We ran r2SCAN meta-GGA on Ti4SnC2Se (P-6m2) and found that its length of lattice vector a is 3.214 Å and its cell parameter along the c axis is 12.68 Å.